At the PET-OMat-S (machine-learned potential) level, neutral N_C in orthorhombic Nb2CN (#44) (32-atom cell, from the pure elements) shows a defect formation energy of -2.05 eV.
According to r2SCAN, V2MnFe (P4/mmm) (remark: doubtful) has a mean density of states in a window of roughly ±0.4 eV centred on EF of 0.533 states/eV per atom, a spin polarisation near the Fermi level of 25.96 % and a highest spin moment of any atom of 2.962 Bohr magnetons.
At the r2SCAN level, Al3InGa2As6 (P1) shows a calculated density of 4.586 g/cm3, an average distance from each atom to its closest neighbor of 2.465 Å, an a-axis lattice constant of 7.033 Å, a unit-cell edge length b of 7.033 Å, a unit cell dimension c of 7.034 Å and an average bond length from In to its 4 closest atoms of 2.614 Å.
According to PBE+rVV10L, Bi_Nb in trigonal WNbSe2Te2 (#156) (1 in 4) (remark: doubtful: it includes the strain energy of another functional's geometry) has a substitutional energy of 3.23 eV.
At the r2SCAN level, neutral V_Ga in orthorhombic AlGa2N3 (#44) (30-atom cell, from the pure elements) shows a defect formation energy of 7.42 eV.
At the PBE level, a (001)-oriented surface of tetragonal Sc5N4P (#87) (4.8 Å film) shows an E_vac − E_CBM of 3.69 eV.
At the MACE-MPA-0 (machine-learned potential) level, tetragonal Hf2SnSiO8 (#119) shows a bulk elastic modulus of 198 GPa.
At the PET-OMat-S (machine-learned potential) level, orthorhombic Ta3W4Mo (#25) shows a GH of 88.72 GPa, a polycrystalline Young's modulus (Hill) of 237.0 GPa and a Voigt-Reuss-Hill Poisson ratio ν_VRH of 0.336.
According to HSE06@PBE, a (10-10)-oriented surface of hexagonal Cd3Se2Te (#186) (7.6 Å film) has an E_vac − E_CBM of 4.05 eV.
According to PBEsol, F_C in rhombohedral HfZrC2 (#166) (1 in 14) has an a-axis lattice constant of 3.287 Å, a unit cell dimension c of 16.12 Å, an average of the 6 shortest interatomic distances from the doping site of 2.450 Å and a relative change in volume per atom of 0.838 %.
According to PBEsol, neutral V_Ga (4-fold site) in trigonal GaAlNAs (#156) (32-atom cell) has a mean outward relaxation of the nearest neighbours around the defect of -0.369 Å and a max. displacement of host atoms of 0.415 Å.
According to PET-OMat-S (machine-learned potential), monoclinic CoPd3Ni2 (#12) has a GH of 72.56 GPa, a polycrystalline Young's modulus (Hill) of 190.2 GPa, a Voigt-Reuss-Hill Poisson ratio ν_VRH of 0.311, a longitudinal wave speed cL in a polycrystal of 5.061 km s⁻¹, a shear sound speed (polycrystalline) of 2.651 km s⁻¹ and a Debye temperature (elastic) of 372.8 K.
According to r2SCAN, a (10-10)-oriented surface of wurtzite GaN (8.3 Å film) has a VBM depth below vacuum of 5.93 eV. Experimentally, GaN (P63mc) has an ionisation energy of 7.5 eV (p-type; sum of electron affinity and band gap).
According to PBE+D3(BJ), orthorhombic WSSe (#44) has a directionally averaged hole effective mass (harmonic mean) of 0.746 mₑ.
According to PBE, a (010)-oriented surface of monoclinic ZrO2 (10.5 Å film) has a VBM depth below vacuum of 3.65 eV.
According to PBEsol, La substituting for Th in ThIr2 (Fd-3m) (1 in 8) has a mean density of states in a window of roughly ±0.4 eV centred on EF of 0.817 states/eV per atom.
At the PBE level, a (11-20)-oriented surface of rhombohedral IrNi3 (#166) (5.2 Å film) shows a mean density of states in a window of roughly ±0.2 eV centred on EF of 2.095 states/eV per atom, a spin polarisation near the Fermi level of -53.66 % and a highest spin moment of any atom of 0.771 Bohr magnetons.
At the PBE level, the (001) surface of galena (PbS) (Fm-3m) (8.9 Å film) (remark: doubtful: it includes the strain energy of another functional's geometry) shows a surface formation energy of 0.23 J m-2.
According to r2SCAN, neutral V_O (next to 2 Sc) in orthorhombic ScPb2NbO6 (#38) (30-atom cell, from the pure elements) has a defect formation energy of 5.19 eV.
According to PBEsol, a (110)-oriented surface of α′-CoFe (6.0 Å film) has a mean density of states in a window of roughly ±0.2 eV centred on EF of 0.790 states/eV per atom, a spin polarisation near the Fermi level of -49.05 % and a highest spin moment of any atom of 2.835 Bohr magnetons.
At the SevenNet-l3i5+D3(BJ) (machine-learned potential) level, Zn8S6SeTe (Cm) shows a GH of 23.90 GPa, a polycrystalline Young's modulus (Hill) of 64.31 GPa, a Voigt-Reuss-Hill Poisson ratio ν_VRH of 0.345, a longitudinal wave speed cL in a polycrystal of 4.707 km s⁻¹, a shear sound speed (polycrystalline) of 2.288 km s⁻¹ and a Debye temperature (elastic) of 277.6 K.
According to rev-vdW-DF2, WGeSi (I4mm) has an average volume per atom of 14.6 Å³/atom.
According to revPBE, a sheet of AsSbCl3I3 (remark: doubtful) has an E_vac − E_CBM of 3.84 eV.
According to PBE+D3(BJ), a 2D slab of monoclinic VSnS4 (#10) (3 layers) has a mean density of states in a window of roughly ±0.2 eV centred on EF of 0.397 states/eV per atom, a spin polarisation near the Fermi level of 67.21 % and a highest spin moment of any atom of 0.713 Bohr magnetons.